First-principles data

transition-state theory on HSE06-D3(BJ)//r²SCAN+rVV10 predicts that the reaction N-[C6H12BO2]* + MoCl5 → N-MoCl4* + [C6H12BO2]Cl at a full inhibitor layer of pinacolborane (bound by HBpin + H* → BC6H12O2* + H2; 1.7 per nm²) on a-Si₃N₄ surface bearing 4.3 NH₂ groups and 4.3 NH groups per nm² (1.16 nm² cell, gas at 10 Pa) (remark: not checked against measurements; its edge-sharing tetrahedra may be unusually reactive; its electronic state is in doubt; one patch of a glass that a learned potential made; the slab has a lower form; with estimated vibrations) has a log10 of the surface reaction rate constant relative to the adsorbed state, k in s⁻¹, T = 400 °C of -2.9.
transition-state theory on rev-vdW-DF2//r²SCAN+rVV10 gives the reaction [C2H2N3]* + Hf(NMe2)4 → NMe2* + [C2H2N3]Hf(NMe2)3 (Hf(NMe2)4 = tetrakis(dimethylamido)hafnium) at a full inhibitor layer of 1,2,4-triazole (bound by triazole + OH* → C2H2N3* + H2O; 3.4 per nm²), less one molecule per cell, on non-crystalline SiO₂ with 4.1 surface OH groups per square nanometer (1.45 nm² cell, gas at 10 Pa) (remark: not checked against measurements; one patch of a glass that a learned potential made; the slab has a lower form; with estimated vibrations) a log10 of the surface reaction rate constant relative to the adsorbed state, k in s⁻¹, T = 250 °C of 8.7.